Computed values

Crystal & Symmetry & Case & Functional & Remark & Result \\
\hline
Zn2AsI & I-42d & (110) surface & r²SCAN+rVV10 & - & surface energy 0.5 J m⁻² \\
TiSi2O6 & C2/c & - & r2SCAN & - & ΔH$_{f}$ -3.1 eV/atom \\
P2$_{1}$/m Y$_{2}$S$_{3}$(10$\bar{1}$) covered by Pm$\bar{3}$m ScPt$_{3}$(100) & - & - & r²SCAN+rVV10 & this method failed a lab check: work of separation & work of separation W$_{sep}$ 1.75 J m⁻² \\
P3$_{2}$21 SiO$_{2}$(01$\bar{1}$1) covered by Fm$\bar{3}$m PbSe(110) & - & - & r²SCAN+rVV10 & - & work of separation W$_{sep}$ 0.257 J m⁻²; shortest interatomic distance across the interface 2.13 Å; interfacial dipole energy -0.927 eV \\
Mo on BP(001) & - & - & r²SCAN with HSE06 band edges & this method failed a lab check: a barrier's change between two contacts on one III–V crystal; this method failed a lab check: a barrier's change between two nitrides or other such compounds on Si or Ge & Φ$_{Bn}$ 1.57 eV; Φ$_{Bp}$ 0.375 eV \\
Er on top of InAlP$_{2}$(001) & - & - & r2SCAN & - & interfacial energy per unit area (γ$_{int}$) -2.62 J m⁻² \\
Fddd RuAl2(001) on P-3m1 SrZn2P2(0001) & - & - & r²SCAN+rVV10 with HSE06 band edges & - & valence-band edge of RuAl$_{2}$ above that of SrZn$_{2}$P$_{2}$ 1.02 eV; conduction-band edge of RuAl$_{2}$ above that of SrZn$_{2}$P$_{2}$ 0.164 eV \\
I41/a SrMoO4(001) on Fm-3m BaTe(100) & - & - & r²SCAN+rVV10 & - & work of separation W$_{sep}$ 0.431 J m⁻²; shortest interatomic distance across the interface 2.79 Å; interfacial dipole energy -0.256 eV \\